Simulation summary

compound	symmetry	functional	result	measured
Li2RuNbO6	R-3, No. 148	DFT-r2SCAN	site magnetic moment (max.) 1.44 μ_B; saturation magnetization 0.00 T; min(E_non-FM) − EFM -133 meV per magnetic atom	-
Fe2TiO5	C2, No. 5	r²SCAN+U	crystallographic density Dx 4.73 g/cm³; energy above the convex hull of competing phases 31 meV/atom	Fe2TiO5 (pseudobrookite, Cmcm): density = 4.36 g/cm³